Within DFT-LDA, a (110) film of intermetallic PtAu3 (approximately 8 Å thick, {100} in cubic notation, with iron replacing the outermost gold) is found to have a net magnetic moment of 1.30 μB/atom.
CsRbMn2Br6 (cesium rubidium manganese bromide) [P-6m2, hexagonal] was studied in HISS (remark: not the ground state), where its net magnetic moment equals 1.00 μB/atom.
Within HSE06 hybrid DFT, intermetallic MnCo8(001) [I4/mmm, tetragonal] (3.5 Å thick layer) (remark: doubtful: the cells may be in different spin or electronic states, so their differences needn't come from the stated change) is found to have a net magnetic moment of 2.22 μB/atom.
Within DFT (PBEsol), the (311) surface of Ni [Fm-3m] (11.5 Å film) is found to have a net magnetic moment of 0.65 μB/atom.
Within optB88-vdW, Ca2MnI6 (calcium manganese iodide) [R-3, rhombohedral] is found to have a net magnetic moment of 0.56 μB/atom.
Within DFT (PBEsol), a (10-10) film of CaLa2Te3 (calcium lanthanum telluride) (approximately 12 Å thick, {211} in cubic notation, with cerium replacing the outermost lanthanum) is found to have a net magnetic moment of 0.24 μB/atom.
intermetallic MnCo2Ga8(110) [Cmmm, orthorhombic] (6.4 Å thick layer) was studied in DFT (PBEsol), where its net magnetic moment equals 0.23 μB/atom.
Within DFT-LDA, CmPd3(111) [Pm-3m, cubic] (4.7 Å thick layer) (remark: not the ground state) is found to have a net magnetic moment of 1.76 μB/atom.
A (010) film of intermetallic Ni5Al (approximately 11 Å thick, {110} in cubic notation, with platinum replacing the outermost nickel) was studied in HSE06 hybrid DFT, where its net magnetic moment equals 0.47 μB/atom.
intermetallic Ir2CoPt [P4mm, tetragonal] was studied in vdW-DF-C09 (remark: doubtful), where its net magnetic moment equals 0.32 μB/atom.
The (11-20) surface plane of AuCrTe2 (gold chromium telluride) [R-3m, rhombohedral] (9.9 Å thick layer) was studied in HSE12s, where its net magnetic moment equals 0.77 μB/atom.
Within HSE06 hybrid DFT, Ba2TiRuO6 [Fm-3m] is found to have a net magnetic moment of 0.20 μB/atom.
Within PBEsol+SOC, CrCoNiPt [Pmmm] (remark: doubtful) is found to have a net magnetic moment of 0.55 μB/atom.
Rb2PuCl6 [P-3m1] was studied in r2SCAN meta-GGA, where its net magnetic moment equals 0.44 μB/atom.
The (11-20) surface plane of Fe5Ge (iron germanide) [P-3m1, trigonal] (4.0 Å thick layer) was studied in DFT (PBEsol), where its net magnetic moment equals 1.98 μB/atom.
Within HISS, the (110) surface plane of AgMnBr3 (silver manganese bromide) [C2/m, monoclinic] (11.5 Å thick layer) is found to have a net magnetic moment of 1.00 μB/atom.
The (110) surface of Fe4Al3Si [P4/mmm] (4.0 Å film) was studied in r2SCAN meta-GGA, where its net magnetic moment equals 1.18 μB/atom.
Within r2SCAN meta-GGA, intermetallic Ru2Co2NiAl5 [Amm2, orthorhombic] is found to have a net magnetic moment of 0.05 μB/atom.
Within DFT (PBEsol), the (10-10) surface of TiCoAl [P-62m] (19.9 Å film) is found to have a net magnetic moment of 0.02 μB/atom.
CsRbMnI6 (cesium rubidium manganese iodide) [F-43m, cubic] was studied in MS0, where its net magnetic moment equals 0.33 μB/atom.
Within DFT (PBEsol), MgVN2 (magnesium vanadium nitride) [R-3m, rhombohedral] is found to have a net magnetic moment of 0.04 μB/atom.
HfZrVSe6 [R3] was studied in HSE06+D3(BJ) (remark: doubtful: the cells may be in different spin or electronic states, so their differences needn't come from the stated change), where its net magnetic moment equals 0.11 μB/atom.
The (100) surface of MgMnCu2S4 [I-42m] (13.3 Å film) was studied in DFT-LDA, where its net magnetic moment equals 0.47 μB/atom.
Within HSE06 hybrid DFT, the (111) surface of Rb2ReI6 [Fm-3m] (6.5 Å film) (remark: not the ground state) is found to have a net magnetic moment of 0.33 μB/atom.